Simulation summary

crystal	space group	method	orientationally averaged effective hole mass (harmonic average) [m_0]
HfMo$_2$O$_8$	Pmn2$_1$, #31	TM	2.826